Calculations on C hopping along O-Si⁴⁺-O in amorphous SiO2, model A (around 79: Si-O-Si 137° and 138°) with PET-MAD (a learned potential) yield an energy difference for the hop (final minus initial) of 0.116 eV and a migration barrier height ΔEm of 2.38 eV.
With PET-MAD (a learned potential), we obtain for oxygen diffusion via O–Si⁴⁺–O around site 126 of amorphous SiO2 model A (Si–O–Si bond angles of 156° and 156°) an energy difference for the hop (final minus initial) of 0.697 eV and a migration barrier height ΔEm of 1.03 eV.